Simulation summary

Q: What does LAK give for Al₈As₃PSb₄ (space group R3̄m)?
A: The density of states within about 0.4 eV of the Fermi level is 0.324 states/eV per atom.

Q: What does optB88-vdW give for a Va_Ta⁰ center (site 1 of 2) in Ta₃RuSe₈ (space group Cm) (supercell size: 24 atoms, reference: pure elements) (remark: doubtful: it includes the strain energy of another functional's geometry)?
A: The defect formation energy is 4.67 eV.

Task: estimate the HSE06 hybrid DFT result for MgAg₂TiS₄ (100) (space group I4̄) (14.1 Å slab).
Answer: electron affinity 4.35 eV

Q: What does BLYP give for TiMnO₄ (100) (space group I4̄m2) (7.4 Å slab)?
A: The electron affinity is 5.62 eV.

Task: estimate the HSE06 hybrid DFT result for an Al_Ga center in Mg₅GaSn (space group P4/mmm) (substituted fraction x = 1/8) (remark: doubtful).
Answer: density of states within about 0.4 eV of the Fermi level 0.234 states/eV per atom

Q: What does HSE06 hybrid DFT give for a Te_S center in orthorhombic AgCNS (substituted fraction x = 1/8)?
A: The substitution energy is 0.61 eV.

Q: What does r2SCAN+SOC give for a neutral Cl interstitial in La4InCl5 (space group P-1) (30-atom cell)?
A: The density of states within about 0.4 eV of the Fermi level is 0.443 states/eV per atom.

Task: estimate the HSE06 hybrid DFT result for PtNiCu3 (space group Imm2).
Answer: computed band gap 0.00 eV

Q: What does r2SCAN meta-GGA give for ZrAu₂ (110) (space group I4/mmm) (12.5 Å slab)?
A: The surface energy is 1.17 J/m2.

Task: estimate the DFT (PBEsol) result for NbWSiC3 (space group P3m1).
Answer: density of states within about 0.4 eV of the Fermi level 0.416 states/eV per atom

Q: What does optPBE-vdW give for HfNi₃Zn₂ (101̄0) (space group P3̄m1) (10.8 Å slab)?
A: The work function is 4.04 eV.

Task: estimate the DFT (PBEsol) result for the (11-20) surface of Tl2MnSnCl6 (space group R-3) (3.7 Å film) (remark: not the ground state).
Answer: net moment 0.50 μB/atom

Task: estimate the r2SCAN+rVV10 result for a Va_Cl⁰ center in Cs₂TeCl₄I₂ (space group I4/mmm) (supercell of 36 atoms).
Answer: net spin moment of the cell 1 μB and largest spin moment on one atom 0.360 μB

Task: estimate the HSE06 hybrid DFT result for GeO (space group Pca2₁).
Answer: computed band gap 2.71 eV

Task: estimate the HSE06 hybrid DFT result for Zn substituting for Al (next to 1 As and 3 P) in Al6P5As (space group C222) (1 in 24).
Answer: computed widest gap near the Fermi level 2.019 eV and computed gap between filled and empty levels 0.000 eV

Q: What does vdW-DF-cx give for CaCo₆Sb₄ (space group P6̄m2)?
A: The density of states within about 0.4 eV of the Fermi level is 1.010 states/eV per atom, the spin polarisation near the Fermi level is -14.33 % and the largest spin moment on one atom is 0.391 μB.

Q: What does DFT (PBEsol) give for AgNi₂VS₄ (space group P4̄2m)?
A: The density of states within about 0.4 eV of the Fermi level is 0.699 states/eV per atom, the spin polarisation near the Fermi level is -24.26 % and the largest spin moment on one atom is 0.495 μB.

Task: estimate the HSE06 hybrid DFT result for Ti₈Nb (110) (space group I4/mmm) (18.4 Å slab) (remark: doubtful: it includes the strain energy of another functional's geometry).
Answer: surface energy 1.86 J/m2

Q: What does r2SCAN meta-GGA give for ZrCd₃ (111) (space group Pm3̄m) (10.0 Å slab)?
A: The mean distance to the nearest neighbour is 2.956 Å, the distance between the film's outermost nuclei is 7.961 Å and the shortest distance between two atoms is 2.948 Å.

Q: What does DFT (PBEsol) give for a B_C center (site 6 of 6) in GeSiC₃ (space group Cm) (substituted fraction x = 1/18)?
A: The density of states within about 0.4 eV of the Fermi level is 0.084 states/eV per atom.

Q: What does rVV10 give for Pd₂Te₂SeS (space group P3m1) (remark: without LO-TO splitting)?
A: The top optical phonon is 225 cm-1.

Q: What does DFT (PBEsol) give for Nb4InAlC2 (space group Amm2)?
A: The volume is 14.9 Å³/atom.

Task: estimate the PBEsol+DMFT result for a W_Mo center (site 1 of 2) in α-NiMoO₄ (space group C2/m) (25% W doping).
Answer: largest lasting moment of a d shell in the paramagnet 1.848 μB and largest instantaneous moment of a d shell 1.897 μB

Q: What does DFT (PBEsol) give for HfTaGe (100) (space group P4/nmm) (9.5 Å slab)?
A: The work function is 4.25 eV.

Task: estimate the r2SCAN meta-GGA result for InGaSb₂ (010) (space group Pmc2₁) (7.7 Å slab).
Answer: mean distance to the nearest neighbour 2.724 Å, distance between the film's outermost nuclei 5.665 Å and shortest distance between two atoms 2.707 Å

Task: estimate the r2SCAN+D4 result for Mg₂Cd₄HgSe₇ (space group R3m).
Answer: computed widest gap near the Fermi level 0.726 eV and computed gap between filled and empty levels 0.726 eV

Task: estimate the DFT (PBEsol) result for Mg₂Pd₃As₂ (010) (space group C2/m) (9.2 Å slab).
Answer: surface energy 1.18 J/m2

Task: estimate the optPBE-vdW result for a two-dimensional (2D) nanosheet of Hf₂Ti₂Se₅Te₃ (space group Pm) (2 monolayers).
Answer: work function 5.19 eV

Q: What does HSE06 hybrid DFT give for Ag₄CuIn₃ (112̄0) (space group P3m1) (6.1 Å slab) (remark: doubtful: it includes the strain energy of another functional's geometry)?
A: The surface energy is 0.59 J/m2.

Task: estimate the PET-OMAD-S (machine-learned potential) result for the (110) surface of V3Ru (space group Fm-3m) (4.2 Å film).
Answer: surface energy 2.74 J/m2

Task: estimate the DFT (PBEsol) result for TiIrGe (space group P6̄2c).
Answer: density of states within about 0.4 eV of the Fermi level 0.459 states/eV per atom

Q: What does r2SCAN meta-GGA give for MgCu₂P₂O₈ (space group P1)?
A: The lattice constant a is 4.836 Å, the lattice constant b is 5.291 Å and the lattice constant c is 6.295 Å.